DFT results

| crystal | space group | system | functional | frequency below which heat is carried in 100 nm grains (50%) [cm-1] | frequency below which heat is carried in 100 nm grains (90%) [cm-1] |
|---|---|---|---|---|---|
| Ho2Cu(SO4)2(TeO3)2 | P-1 | at 300 K | DFT-r2SCAN | 53 | 264 |
| Sr2NaIO6 | P2_1/c | at 300 K | DFT-r2SCAN | 55 | 161 |
| Cr3Sr2O8 | P-1 | at 600 K | r2SCAN+U | 77 | 255 |
| ScYSe3 | R3 | at 600 K | r2SCAN+rVV10 | 47 | 124 |